formula	case	functional	remark	result
hexagonal GaN (P63mc) with Zr substituting for 6.25% of the Ga atoms (2.7×10²¹ cm⁻³)	periodic array of neutral dopants, at the undoped r2SCAN lattice, no spin-orbit coupling	LAK on r²SCAN geometries	not checked against measurements; dopant states pin the Fermi level, so the carrier count is an estimate	band velocity relative to the undoped band's (corrected for the array's band folding, conduction band, at the level that 0.5 electrons per dopant would reach) 0.96; spectral weight kept by the unfolded band (conduction band, at the level that 0.5 electrons per dopant would reach) 85 %; share of the band on Zr (conduction band, at the level that 0.5 electrons per dopant would reach) 5.4 %; share of the band on the replaced atom before doping (conduction band, at the level that 0.5 electrons per dopant would reach) 2.3 %
AlN (P63mc) with Ge on 2.78% of the Al sites (1.3×10²¹ cm⁻³)	periodic array of neutral dopants, at the undoped r2SCAN lattice, no spin-orbit coupling	HSE06 on r²SCAN geometries	not checked against measurements	ratio of doped to pristine conduction band velocity where E_F would lie with one electron per dopant, corrected for the array's zone folding 0.93; spectral weight of the unfolded conduction band at the level corresponding to one electron per dopant 70 %; Ge character of the conduction band at the Fermi level corresponding to one electron per dopant 15 %; fraction of the conduction band on the replaced host atom prior to doping, at the filling level for one electron per dopant 2.0 %